| Formula | Space group | Functional | Remark | Result |
|---|---|---|---|---|
| NaAg2 intermetallic | Fd-3m, No. 227 | r²SCAN | - | 11 component of the elastic stiffness tensor in Voigt notation 76.4 GPa; 12 component of the elastic stiffness tensor in Voigt notation 43.4 GPa; 44 component of the elastic stiffness tensor in Voigt notation 27.4 GPa |
| Zr5RhCu4 intermetallic | P4/mmm, No. 123 | r²SCAN | - | 11 component of the elastic stiffness tensor in Voigt notation 170 GPa; 12 component of the elastic stiffness tensor in Voigt notation 123 GPa; 13 component of the elastic stiffness tensor in Voigt notation 111 GPa; 33 component of the elastic stiffness tensor in Voigt notation 172 GPa; 44 component of the elastic stiffness tensor in Voigt notation 42.7 GPa; 66 component of the elastic stiffness tensor in Voigt notation 52.5 GPa |
| tin selenide (SnSe2) | Ibam, No. 72 | r2SCAN+rVV10 | elastically unstable | 11 component of the elastic stiffness tensor in Voigt notation 14.2 GPa; 12 component of the elastic stiffness tensor in Voigt notation 10.1 GPa; 13 component of the elastic stiffness tensor in Voigt notation -0.2 GPa; 22 component of the elastic stiffness tensor in Voigt notation 14.2 GPa; 23 component of the elastic stiffness tensor in Voigt notation 5.3 GPa; 33 component of the elastic stiffness tensor in Voigt notation 90.4 GPa |
| aluminum chromium vanadium sulfide (AlCr3VS8) | R3m, No. 160 | r²SCAN | - | 11 component of the elastic stiffness tensor in Voigt notation 126 GPa; 12 component of the elastic stiffness tensor in Voigt notation 41.7 GPa; 13 component of the elastic stiffness tensor in Voigt notation 36.2 GPa; 33 component of the elastic stiffness tensor in Voigt notation 134 GPa; 44 component of the elastic stiffness tensor in Voigt notation 37.9 GPa; 14 component of the elastic stiffness tensor in Voigt notation 8.0 GPa |
| SrBi2O4 | I41 | r²SCAN | - | 16 component of the elastic stiffness tensor in Voigt notation -6.0 GPa |
| BaCaSi2 | Amm2 | r²SCAN | - | 44 component of the elastic stiffness tensor in Voigt notation 25.3 GPa; 55 component of the elastic stiffness tensor in Voigt notation 20.7 GPa; 66 component of the elastic stiffness tensor in Voigt notation 46.2 GPa |
| lanthanum nickel titanium sulfide (La2NiTiS5) | Cmc21, No. 36 | r²SCAN | - | 44 component of the elastic stiffness tensor in Voigt notation 29.5 GPa; 55 component of the elastic stiffness tensor in Voigt notation 53.5 GPa; 66 component of the elastic stiffness tensor in Voigt notation 43.9 GPa |
| C22H16N2O | P1, No. 1 | r2SCAN+rVV10 | - | 44 component of the elastic stiffness tensor in Voigt notation 7.2 GPa; 55 component of the elastic stiffness tensor in Voigt notation 7.2 GPa; 66 component of the elastic stiffness tensor in Voigt notation 6.5 GPa; 14 component of the elastic stiffness tensor in Voigt notation -2.1 GPa; 15 component of the elastic stiffness tensor in Voigt notation -0.3 GPa; 16 component of the elastic stiffness tensor in Voigt notation -0.9 GPa |
| Sr2AuTe | Cmcm | r2SCAN+rVV10 | - | 44 component of the elastic stiffness tensor in Voigt notation 15.7 GPa; 55 component of the elastic stiffness tensor in Voigt notation 33.3 GPa; 66 component of the elastic stiffness tensor in Voigt notation 10.5 GPa |
| potassium silver thorium telluride (K2Ag2ThTe4) | C2/m, No. 12 | r2SCAN+rVV10 | - | 46 component of the elastic stiffness tensor in Voigt notation 1.8 GPa |
| MnFe3Sn2(PO4)6 | R3 | r2SCAN+U | - | 11 component of the elastic stiffness tensor in Voigt notation 234 GPa; 12 component of the elastic stiffness tensor in Voigt notation 133 GPa; 13 component of the elastic stiffness tensor in Voigt notation 87.9 GPa; 33 component of the elastic stiffness tensor in Voigt notation 169 GPa; 44 component of the elastic stiffness tensor in Voigt notation 49.3 GPa; 14 component of the elastic stiffness tensor in Voigt notation 4.5 GPa |
| C8H18Cu2I2N2 | P21/c | r2SCAN+rVV10 | - | 44 component of the elastic stiffness tensor in Voigt notation 3.3 GPa; 55 component of the elastic stiffness tensor in Voigt notation 3.8 GPa; 66 component of the elastic stiffness tensor in Voigt notation 3.1 GPa; 15 component of the elastic stiffness tensor in Voigt notation 0.9 GPa; 25 component of the elastic stiffness tensor in Voigt notation -0.5 GPa; 35 component of the elastic stiffness tensor in Voigt notation 0.4 GPa |
| copper zinc germanide (Cu6Zn2Ge) | P-1, No. 2 | r²SCAN | - | 24 component of the elastic stiffness tensor in Voigt notation -0.7 GPa; 25 component of the elastic stiffness tensor in Voigt notation 28.1 GPa; 26 component of the elastic stiffness tensor in Voigt notation 3.9 GPa; 34 component of the elastic stiffness tensor in Voigt notation 5.7 GPa; 35 component of the elastic stiffness tensor in Voigt notation 1.3 GPa; 36 component of the elastic stiffness tensor in Voigt notation 4.0 GPa |
| calcium iron tantalum oxide (Ca2FeTaO6) | P21/c, No. 14 | r2SCAN+U | - | 44 component of the elastic stiffness tensor in Voigt notation 111 GPa; 55 component of the elastic stiffness tensor in Voigt notation 95.2 GPa; 66 component of the elastic stiffness tensor in Voigt notation 89.1 GPa; 15 component of the elastic stiffness tensor in Voigt notation 3.6 GPa; 25 component of the elastic stiffness tensor in Voigt notation 0.5 GPa; 35 component of the elastic stiffness tensor in Voigt notation 0.9 GPa |
| calcium iridium germanide (CaIrGe2) | Cmcm, No. 63 | r²SCAN | - | 44 component of the elastic stiffness tensor in Voigt notation 36.4 GPa; 55 component of the elastic stiffness tensor in Voigt notation 75.8 GPa; 66 component of the elastic stiffness tensor in Voigt notation 27.5 GPa |
| Y2WCoSi2C | Cm | r²SCAN | - | 46 component of the elastic stiffness tensor in Voigt notation 2.0 GPa |
| Zr2Ga2Al intermetallic | Fdd2, No. 43 | r²SCAN | - | 44 component of the elastic stiffness tensor in Voigt notation 77.6 GPa; 55 component of the elastic stiffness tensor in Voigt notation 83.6 GPa; 66 component of the elastic stiffness tensor in Voigt notation 75.5 GPa |
| Rb3TlO2 | Pmmn | r2SCAN+rVV10 | - | 11 component of the elastic stiffness tensor in Voigt notation 30.6 GPa; 12 component of the elastic stiffness tensor in Voigt notation 13.3 GPa; 13 component of the elastic stiffness tensor in Voigt notation 10.4 GPa; 22 component of the elastic stiffness tensor in Voigt notation 44.8 GPa; 23 component of the elastic stiffness tensor in Voigt notation 12.6 GPa; 33 component of the elastic stiffness tensor in Voigt notation 24.6 GPa |
| Y4AgIn intermetallic | P4/mmm, No. 123 | r²SCAN | - | 11 component of the elastic stiffness tensor in Voigt notation 90.5 GPa; 12 component of the elastic stiffness tensor in Voigt notation 30.4 GPa; 13 component of the elastic stiffness tensor in Voigt notation 46.5 GPa; 33 component of the elastic stiffness tensor in Voigt notation 66.3 GPa; 44 component of the elastic stiffness tensor in Voigt notation 42.2 GPa; 66 component of the elastic stiffness tensor in Voigt notation 30.2 GPa |
| C6H8MnO4S2 | P21212, No. 18 | r2SCAN+rVV10 | - | 11 component of the elastic stiffness tensor in Voigt notation 24.6 GPa; 12 component of the elastic stiffness tensor in Voigt notation 24.4 GPa; 13 component of the elastic stiffness tensor in Voigt notation 12.7 GPa; 22 component of the elastic stiffness tensor in Voigt notation 73.2 GPa; 23 component of the elastic stiffness tensor in Voigt notation 19.5 GPa; 33 component of the elastic stiffness tensor in Voigt notation 41.1 GPa |
| WIr2 intermetallic | Pnma, No. 62 | r²SCAN | - | 11 component of the elastic stiffness tensor in Voigt notation 614 GPa; 12 component of the elastic stiffness tensor in Voigt notation 234 GPa; 13 component of the elastic stiffness tensor in Voigt notation 230 GPa; 22 component of the elastic stiffness tensor in Voigt notation 720 GPa; 23 component of the elastic stiffness tensor in Voigt notation 220 GPa; 33 component of the elastic stiffness tensor in Voigt notation 630 GPa |
| ScZrW4 intermetallic | F-43m, No. 216 | r²SCAN | - | 11 component of the elastic stiffness tensor in Voigt notation 296 GPa; 12 component of the elastic stiffness tensor in Voigt notation 163 GPa; 44 component of the elastic stiffness tensor in Voigt notation 92.9 GPa |
| nickel gallium selenide (NiGa2Se4) | P1, No. 1 | r²SCAN | - | 11 component of the elastic stiffness tensor in Voigt notation 57.2 GPa; 12 component of the elastic stiffness tensor in Voigt notation 30.9 GPa; 13 component of the elastic stiffness tensor in Voigt notation 36.5 GPa; 22 component of the elastic stiffness tensor in Voigt notation 73.7 GPa; 23 component of the elastic stiffness tensor in Voigt notation 22.6 GPa; 33 component of the elastic stiffness tensor in Voigt notation 73.5 GPa |
| titanium nickel silicide (Ti3Ni4Si4) | Immm, No. 71 | r²SCAN | - | 11 component of the elastic stiffness tensor in Voigt notation 326 GPa; 12 component of the elastic stiffness tensor in Voigt notation 123 GPa; 13 component of the elastic stiffness tensor in Voigt notation 111 GPa; 22 component of the elastic stiffness tensor in Voigt notation 320 GPa; 23 component of the elastic stiffness tensor in Voigt notation 101 GPa; 33 component of the elastic stiffness tensor in Voigt notation 376 GPa |
| Nb6RhPd | I4/mmm | r²SCAN | - | 11 component of the elastic stiffness tensor in Voigt notation 253 GPa; 12 component of the elastic stiffness tensor in Voigt notation 193 GPa; 13 component of the elastic stiffness tensor in Voigt notation 141 GPa; 33 component of the elastic stiffness tensor in Voigt notation 287 GPa; 44 component of the elastic stiffness tensor in Voigt notation 44.8 GPa; 66 component of the elastic stiffness tensor in Voigt notation 23.1 GPa |
| LaMnAl11 intermetallic | C2/m, No. 12 | r²SCAN | - | 46 component of the elastic stiffness tensor in Voigt notation -8.5 GPa |
| HoPt | Pnma | r²SCAN | - | 11 component of the elastic stiffness tensor in Voigt notation 134 GPa; 12 component of the elastic stiffness tensor in Voigt notation 103 GPa; 13 component of the elastic stiffness tensor in Voigt notation 81.7 GPa; 22 component of the elastic stiffness tensor in Voigt notation 167 GPa; 23 component of the elastic stiffness tensor in Voigt notation 114 GPa; 33 component of the elastic stiffness tensor in Voigt notation 171 GPa |
| lanthanum palladium platinum germanide (LaPdPtGe2) | P4/nmm, No. 129 | r²SCAN | - | 11 component of the elastic stiffness tensor in Voigt notation 202 GPa; 12 component of the elastic stiffness tensor in Voigt notation 70.5 GPa; 13 component of the elastic stiffness tensor in Voigt notation 108 GPa; 33 component of the elastic stiffness tensor in Voigt notation 178 GPa; 44 component of the elastic stiffness tensor in Voigt notation 52.2 GPa; 66 component of the elastic stiffness tensor in Voigt notation 30.6 GPa |
| cubic Sr2CdWO6 | - | r²SCAN | - | 11 component of the elastic stiffness tensor in Voigt notation 249 GPa; 12 component of the elastic stiffness tensor in Voigt notation 86.7 GPa; 44 component of the elastic stiffness tensor in Voigt notation 35.4 GPa |
| Mg8RuAu2 intermetallic | Immm, No. 71 | r²SCAN | - | 11 component of the elastic stiffness tensor in Voigt notation 119 GPa; 12 component of the elastic stiffness tensor in Voigt notation 45.1 GPa; 13 component of the elastic stiffness tensor in Voigt notation 56.1 GPa; 22 component of the elastic stiffness tensor in Voigt notation 101 GPa; 23 component of the elastic stiffness tensor in Voigt notation 60.0 GPa; 33 component of the elastic stiffness tensor in Voigt notation 78.8 GPa |
| Sr3Cr2MoO9 | P-3m1 | r2SCAN+U | - | 11 component of the elastic stiffness tensor in Voigt notation 313 GPa; 12 component of the elastic stiffness tensor in Voigt notation 96.7 GPa; 13 component of the elastic stiffness tensor in Voigt notation 100 GPa; 33 component of the elastic stiffness tensor in Voigt notation 310 GPa; 44 component of the elastic stiffness tensor in Voigt notation 112 GPa; 14 component of the elastic stiffness tensor in Voigt notation -4.9 GPa |
| barium calcium molybdenum oxide (Ba3CaMo2O9) | C2, No. 5 | r2SCAN+U | - | 11 component of the elastic stiffness tensor in Voigt notation 217 GPa; 12 component of the elastic stiffness tensor in Voigt notation 68.2 GPa; 13 component of the elastic stiffness tensor in Voigt notation 70.6 GPa; 22 component of the elastic stiffness tensor in Voigt notation 215 GPa; 23 component of the elastic stiffness tensor in Voigt notation 75.7 GPa; 33 component of the elastic stiffness tensor in Voigt notation 201 GPa |